## sodium hafnate (Na2HfO3) in C2/m
hybrid DFT (HSE06) results
magnetic moment: 0.00 μB/atom

## ZnAl2Se4 in I-4
HSE06+D3 results
magnetic moment: 0.00 μB/atom